Simulation summary

Calculations on ErAl2Ge2 (P-3m1) with DFT (r2SCAN) (remark: metallic, and in good metals electrons carry most of the heat) yield a κ_el at room temperature from the Wiedemann–Franz relation of 43 W/mK, a K/μ of 1.98, a longitudinal speed of sound of 4.73 km s⁻¹, a shear sound velocity of 2.60 km s⁻¹, an average sound velocity of 2.90 km s⁻¹, a Debye temp. of 316 K and a lower limit of lattice thermal conductivity of 0.74 W/mK.

With DFT (r2SCAN), we obtain for Ca4Pd4Si3 (C2/c) (remark: metallic, and in good metals electrons carry most of the heat) an electronic thermal conductivity at room temperature from the Wiedemann–Franz law (PBEsol) of 13 W/mK, a K/μ of 2.13, a longitudinal speed of sound of 5.01 km s⁻¹, a shear sound velocity of 2.69 km s⁻¹, an average sound velocity of 3.01 km s⁻¹, a Debye temp. of 331 K and a lower limit of lattice thermal conductivity of 0.79 W/mK.

With DFT (r2SCAN), we obtain for Fe₂Zn (P3̄m1, no. 164) (remark: metallic, and in good metals electrons carry most of the heat) an electronic thermal conductivity at room temperature from the Wiedemann–Franz law (PBEsol) of 88 W/mK, a K/μ of 2.31, a longitudinal speed of sound of 5.31 km s⁻¹, a shear sound velocity of 2.79 km s⁻¹, an average sound velocity of 3.12 km s⁻¹, a Debye temp. of 404 K and a lower limit of lattice thermal conductivity of 1.2 W/mK.

With DFT (r2SCAN), we obtain for Y₂ScGaN (P4/mmm, no. 123) (remark: metallic, and in good metals electrons carry most of the heat) an electronic thermal conductivity at room temperature from the Wiedemann–Franz law (PBEsol) of 24 W/mK, a K/μ of 1.34, a longitudinal speed of sound of 6.25 km s⁻¹, a shear sound velocity of 3.82 km s⁻¹, an average sound velocity of 4.22 km s⁻¹, a Debye temp. of 465 K and a lower limit of lattice thermal conductivity of 1.1 W/mK.